Simulation summary

When Cu2C2N2TeSe [P3m1] is calculated with HSE06, the strong-absorption onset (α = 10 μm⁻¹) is 3.793 eV, the reflectance (589 nm) is 15.11 %, the real part of the complex refractive index at 589 nm is 2.272, the optical extinction coefficient at a wavelength of 589 nm is 0.000, the real part of the complex refractive index at 193 nm is 1.536 and the optical extinction coefficient at a wavelength of 193 nm is 1.012.
When HfNbMoS₆ [R3, rhombohedral] is calculated with HSE06 (remark: not the ground state), the largest single-site spin moment (m_max) is 1.935 μB.